First-principles data

Calculations on a neutral Mg vacancy (site 2 of 3) in Ag4HfMg5 (space group P4/mmm, no. 123) (40-atom cell, from the pure elements) with BEEF-vdW (remark: doubtful: it includes the strain energy of another functional's geometry) yield a formation enthalpy of 1.2 eV.
Calculations on a neutral Te-on-Au antisite in Sn3AuTe4 (space group R3m, no. 160) (32-atom cell, from the pure elements) with AM05 (remark: doubtful: it includes the strain energy of another functional's geometry) yield a formation enthalpy of 0.3 eV.
Calculations on a neutral Al interstitial in Ga2Al5As7 (space group Imm2) (28-atom cell, from the pure elements) with LAK (remark: doubtful: it includes the strain energy of another functional's geometry) yield a formation enthalpy of 4.3 eV.
With SevenNet-0 (machine-learned potential), we obtain for a neutral Ga-on-Cu antisite in 2H delafossite GaCuO2 (32-atom cell, from the pure elements) a formation enthalpy of -0.2 eV.